Q: What does PBEsol give for Chevrel-phase LiMo6Se8 in R-3?
A: The density is 6.85 g/cm^3 and the DOS at E_F is 0.57 per eV per atom.

Task: estimate the r²SCAN result for tetragonal LiGaS2 (lithium gallium disulfide) in I-42d, no. 122.
Answer: density 2.93 g/cm^3, ΔE vs. competing phases -103 meV atom⁻¹ and cohesive energy 3.77 eV per atom
When LiGaS2 (Pna21) is measured, the density is 2.94 g/cm³ (calculated X-ray density).

Q: What does r²SCAN give for rhombohedral Ba3Re2O9 in R-3m, no. 166?
A: The density is 7.87 g/cm^3, the ΔE vs. competing phases is -22 meV atom⁻¹, the cohesive energy is 5.85 eV per atom and the DOS at E_F is 0.23 per eV per atom.

Q: What does r2SCAN+rVV10 give for HgZnPo2 in P41212 (no spin)?
A: The density is 7.85 g/cm^3, the cohesive energy is 1.91 eV per atom and the DOS at E_F is 0.005 per eV per atom.

Task: estimate the r²SCAN result for monoclinic CoNbO4 in C2/m, no. 12.
Answer: density 5.10 g/cm^3, ΔE vs. competing phases 38 meV atom⁻¹ and cohesive energy 5.95 eV per atom

Task: estimate the r²SCAN result for rhombohedral PbF3 in R-3, no. 148.
Answer: density 7.92 g/cm^3 and cohesive energy 3.65 eV per atom

Q: What does r²SCAN give for orthorhombic GdTiNbN4 in I2_12_12_1, no. 24?
A: The density is 6.47 g/cm^3, the ΔE vs. competing phases is 84 meV atom⁻¹ and the cohesive energy is 6.34 eV per atom.

Task: estimate the r²SCAN result for beta-tellurium(VI) oxide.
Answer: density 6.32 g/cm^3, ΔE vs. competing phases -52 meV atom⁻¹ and cohesive energy 3.63 eV per atom
Experimentally, it has a density of 5.07 g/cm³.

Task: estimate the r²SCAN result for orthorhombic LiIn2SbO6 in Pmn2_1, no. 31.
Answer: density 6.17 g/cm^3

Task: estimate the PBE+D3 result for orthorhombic RhO(OH) (rhodium(III) oxide hydroxide) in Pmn2_1, no. 31.
Answer: density 6.83 g/cm^3

Q: What does r2SCAN+rVV10 give for MnUOTe in P4/nmm?
A: The density is 9.66 g/cm^3, the ΔE vs. competing phases is 94 meV atom⁻¹, the cohesive energy is 5.43 eV per atom and the DOS at E_F is 0.37 per eV per atom.

Task: estimate the r2SCAN+rVV10 result for orthorhombic KNbWO6 in Ima2, no. 46.
Answer: density 4.86 g/cm^3, ΔE vs. competing phases 6 meV atom⁻¹ and cohesive energy 6.30 eV per atom

Task: estimate the r2SCAN+rVV10 result for tetragonal CsMnSb in P4/nmm, no. 129.
Answer: density 5.17 g/cm^3, ΔE vs. competing phases -112 meV atom⁻¹ and cohesive energy 2.88 eV per atom

Q: What does r²SCAN give for tetragonal Fe2GeS4 (iron thiogermanate) in I-42m, no. 121?
A: The density is 3.25 g/cm^3 and the cohesive energy is 3.91 eV per atom.

Q: What does PBE give for monoclinic Re3P in C2/m, no. 12?
A: The density is 17.16 g/cm^3, the cohesive energy is 6.86 eV per atom and the DOS at E_F is 0.58 per eV per atom.

Task: estimate the r2SCAN+rVV10 result for stannite CuZn2GaS4.
Answer: density 4.32 g/cm^3, ΔE vs. competing phases 3 meV atom⁻¹ and cohesive energy 3.69 eV per atom